compound  system  theory  remark  ΔEB(Zn 1s, initial state) with respect to the pristine-film Zn average [eV]  defect-induced initial-state shift in the Zn 1s binding energy of the same atom [eV]
amorphous InGaZnO4 of low density (4.75 g/cm³)  Zn atom (bonded to 4 O; 2.76 Å from the defect) at interstitial H (charge +1; as a hydroxyl; nearest metals Zn at 2.4 Å, In at 2.5 Å, Zn at 2.8 Å, Zn at 2.9 Å and Ga at 3.2 Å)  r²SCAN  not checked against measurements; a learned potential made the glass; includes a lasting rearrangement of the glass; without the cell's charged background, about 0.2 eV higher per unit of positive charge; with the core hole its sign may differ  -0.21  0.20
amorphous In-Zn-O with In:Zn = 1:3  Zn atom (bonded to 4 O; 3.67 Å from the defect) at interstitial H (charge +1; as a hydroxyl; nearest metals Zn at 2.1 Å, Zn at 2.4 Å, In at 2.6 Å, In at 2.7 Å and Zn at 2.7 Å)  r²SCAN  not checked against measurements; a learned potential made the glass; includes a lasting rearrangement of the glass; without the cell's charged background, about 0.2 eV higher per unit of positive charge; with the core hole its sign may differ  -0.12  0.04
a-InGaZnO (In:Ga:Zn = 5:1:6)  Zn atom (bonded to 5 O; 3.06 Å from the defect) at interstitial H (charge -1; as a hydroxyl; nearest metals In at 2.2 Å, Zn at 2.4 Å, Zn at 2.5 Å, In at 2.5 Å and In at 2.9 Å)  r²SCAN  not checked against measurements; a learned potential made the glass; metals trap two of the electrons, and in HSE06 such forms are almost never as stable as charge +1; includes a lasting rearrangement of the glass; without the cell's charged background, about 0.2 eV higher per unit of positive charge; with the core hole its sign may differ  -0.27  0.04
a-InGaZnO (In:Ga:Zn = 1:3:6)  Zn atom (bonded to 4 O; to 5 O without the defect; 3.17 Å from the defect) at interstitial H (charge -1; as a hydroxyl; nearest metals Ga at 2.4 Å, Zn at 2.5 Å, Zn at 2.6 Å, Zn at 2.7 Å and Ga at 2.9 Å)  r²SCAN  not checked against measurements; a learned potential made the glass; metals trap two of the electrons, and in HSE06 such forms are almost never as stable as charge +1; includes a lasting rearrangement of the glass; without the cell's charged background, about 0.2 eV higher per unit of positive charge; with the core hole its sign may differ  -0.05  -0.15
a-InGaZnO (In:Ga:Zn = 4:2:3)  Zn atom (bonded to 4 O; to 5 O without the defect; 2.26 Å from the defect) at an O vacancy holding one H (charge +1; as H on metal; the missing O was bonded to 3 In and 1 Zn; nearest metals In at 2.1 Å, In at 2.3 Å, Zn at 2.3 Å, In at 2.4 Å and Zn at 3.2 Å)  r²SCAN  not checked against measurements; a learned potential made the glass; without the cell's charged background, about 0.2 eV higher per unit of positive charge; with the core hole its sign may differ  -0.06  0.47
a-InGaZnO (In:Ga:Zn = 2:1:1)  Zn atom (bonded to 5 O; 3.70 Å from the defect) at an O vacancy (charge 0; the missing O was bonded to 2 Ga and 1 Zn; nearest metals Zn at 1.5 Å, Ga at 1.6 Å, Ga at 2.3 Å, Ga at 2.5 Å and Ga at 3.4 Å)  r²SCAN  not checked against measurements; a learned potential made the glass; with the core hole its sign may differ  0.16  0.01
a-InGaZnO (In:Ga:Zn = 1:1:4)  Zn atom (bonded to 3 O and 1 H; to 4 O without the defect; 1.75 Å from the defect) at an O vacancy holding one H (charge +1; as H on metal; the missing O was bonded to 1 Ga and 3 Zn; nearest metals Ga at 1.7 Å, Zn at 1.9 Å, Zn at 2.5 Å, Zn at 2.6 Å and Zn at 3.2 Å)  r²SCAN  not checked against measurements; a learned potential made the glass; includes a lasting rearrangement of the glass; without the cell's charged background, about 0.2 eV higher per unit of positive charge; with the core hole its sign may differ  0.67  0.72
amorphous In-Ga-Zn oxide (In:Ga:Zn = 1:3:2)  Zn atom (bonded to 4 O; to 5 O without the defect; 1.72 Å from the defect) at an O vacancy (charge +2; the missing O was bonded to 1 In, 1 Ga and 1 Zn; nearest metals Zn at 1.7 Å, Ga at 2.0 Å, In at 2.3 Å, Ga at 2.6 Å and Ga at 2.8 Å)  r²SCAN  not checked against measurements; a learned potential made the glass; without the cell's charged background, about 0.2 eV higher per unit of positive charge; with the core hole its sign may differ  0.52  0.68
a-InGaZnO (In:Ga:Zn = 3:1:1)  Zn atom (bonded to 4 O; 3.29 Å from the defect) at an O vacancy (charge 0; the missing O was bonded to 1 In and 3 Zn; nearest metals In at 1.2 Å, Zn at 2.0 Å, Zn at 2.4 Å, Zn at 2.8 Å and Zn at 3.3 Å)  r²SCAN  not checked against measurements; a learned potential made the glass; with the core hole its sign may differ  0.15  0.17
amorphous In-Zn-O with In:Zn = 1:5  Zn atom (bonded to 4 O; 2.39 Å from the defect) at interstitial H (charge -1; as a hydroxyl; nearest metals Zn at 2.4 Å, Zn at 2.5 Å, In at 2.6 Å, Zn at 2.7 Å and In at 2.9 Å)  r²SCAN  not checked against measurements; a learned potential made the glass; it may ionize in a larger cell; metals trap two of the electrons, and in HSE06 such forms are almost never as stable as charge +1; without the cell's charged background, about 0.2 eV higher per unit of positive charge; with the core hole its sign may differ  -0.14  -0.39
a-InGaZnO (In:Ga:Zn = 1:1:2)  Zn atom (bonded to 4 O; 3.17 Å from the defect) at an O vacancy (charge 0; the missing O was bonded to 1 Ga and 2 Zn; nearest metals Ga at 1.5 Å, Zn at 1.6 Å, Zn at 1.7 Å, Zn at 3.2 Å and Ga at 3.3 Å)  r²SCAN  not checked against measurements; a learned potential made the glass; with the core hole its sign may differ  0.03  0.04
a-InGaZnO (In:Ga:Zn = 2:1:2)  Zn atom (neighbours O at 1.92, 1.94 and 1.96 Å; H at 1.72 Å; nearest metal Zn at 2.87 Å; 1.72 Å from the defect) at an O vacancy holding one H (charge +1; as H on metal; the missing O was bonded to 2 In and 2 Zn; nearest metals Zn at 1.8 Å, Zn at 1.9 Å, In at 2.2 Å, In at 2.6 Å and Ga at 3.4 Å)  r²SCAN  not checked against measurements; a learned potential made the glass; without the cell's charged background, about 0.2 eV higher per unit of positive charge; with the core hole its sign may differ  0.78  0.91
amorphous In-Zn-O with In:Zn = 1:1  Zn atom (bonded to 4 O; 2.89 Å from the defect) at interstitial H (charge -1; as H on metal; nearest metals Zn at 1.7 Å, Zn at 1.8 Å, In at 2.8 Å, Zn at 2.9 Å and Zn at 3.1 Å)  r²SCAN  not checked against measurements; a learned potential made the glass; usually not the lowest form at this charge; without the cell's charged background, about 0.2 eV higher per unit of positive charge; with the core hole its sign may differ  -0.17  0.00
amorphous In-Zn-O with In:Zn = 2:1  Zn atom (bonded to 4 O; 3.71 Å from the defect) at an O vacancy holding one H (charge +1; as H on metal; the missing O was bonded to 4 In; nearest metals In at 2.1 Å, In at 2.2 Å, In at 2.6 Å, In at 3.0 Å and In at 3.5 Å)  r²SCAN  not checked against measurements; a learned potential made the glass; without the cell's charged background, about 0.2 eV higher per unit of positive charge; with the core hole its sign may differ  -0.16  0.04